compound, case, theory, remark, average in-plane stress (σ_xx + σ_yy)/2 (tensile > 0) [GPa]
zinc-blende ZnS, "+2% biaxial strain in the (001) plane, other dimensions held", PBEsol, doubtful, 2.973